At the PBEsol on rescaled r2SCAN geometries level, a free-standing 0.48 nm diameter [110] nanowire of Al3Hf (I4/mmm) (D022 structure, 6 atoms per repeat, as Al4Hf2) (remark: not checked against measurements; partly reconstructed from the ideal cut) shows a formation energy per atom relative to the bulk compound at 0 K (chemical potential of excess atoms taken from hafnium metal) of 1.754 eV atom⁻¹ and a surface energy per nominal area at 0 K (excess atoms referenced to Hf metal) of 2.01 J/m2.
At the r2SCAN+rVV10 level, an N atom (bonded to 2 C and Zr, and to Ru of the surface; one of 3 alike) of intact adsorbed Zr(NEtMe)4 on Ru(0001) (clean surface) (coverage 0.63 per nm²) shows a length of the shortest nitrogen–carbon bond of 1.46 Å, a largest bonded N–C distance of 1.47 Å, an interatomic distance between bonded N and Zr atoms of 2.20 Å, a distance from adsorbate N to the bonded surface Ru atom of 2.22 Å and a height above the topmost non-hydrogen atom of the adsorbate-free surface of 2.3 Å.